Computed values

- CuZn(110)/ZrSi(210): r2SCAN+rVV10 reversible work per unit area to separate the interface into two free surfaces 2.59 J/m2, effective work of adhesion min(W_sep, 2γ_metal) 2.59 J/m2, contact angle 53 degrees, interfacial separation 1.81 Å
- P4/nmm LaOF(001) on I-43m Ca4Al6O13(100): r2SCAN+rVV10 work per unit area to separate the interface into two free surfaces 1.15 J/m2, closest atomic contact across the interface 1.75 Å, interface dipole Δ 1.70 eV
- AlGa3N4(010) (Cm) [wurtzite (11-20)] covered by Ta2O5(110) (C2/c): r2SCAN+rVV10 work per unit area to separate the interface into two free surfaces 1.54 J/m2, closest atomic contact across the interface 1.80 Å, interface dipole Δ -0.16 eV
- ZrO2(110) (P21/c) covered by Bi2Se3O10(11-1) (C2/c): r2SCAN+rVV10 work per unit area to separate the interface into two free surfaces 1.21 J/m2, closest atomic contact across the interface 2.08 Å, interface dipole Δ 0.58 eV
- BaMg2P2(10-11) (P-3m1) covered by CdSiAs2(110) (I-42d): r2SCAN+rVV10 work per unit area to separate the interface into two free surfaces 0.59 J/m2, closest atomic contact across the interface 2.32 Å, interface dipole Δ 1.75 eV
- Fe2B(211) (I4/mcm) covered by CuAl2(110) (I4/mcm): r2SCAN+rVV10 work per unit area to separate the interface into two free surfaces 3.08 J/m2, closest atomic contact across the interface 2.24 Å, ΔΦ (CuAl2 relative to Fe2B) -0.24 eV
- Cu(001)/TaSi2(0001): r2SCAN+rVV10 reversible work per unit area to separate the interface into two free surfaces 3.71 J/m2, effective work of adhesion min(W_sep, 2γ_metal) 3.71 J/m2, contact angle 33 degrees, interfacial separation 1.87 Å
- W(110)/Ta2O5(110): r2SCAN+rVV10 (remark: this method failed a lab check: a work of adhesion's change between two substrates) reversible work per unit area to separate the interface into two free surfaces 1.66 J/m2, effective work of adhesion min(W_sep, 2γ_metal) 1.66 J/m2, contact angle 125 degrees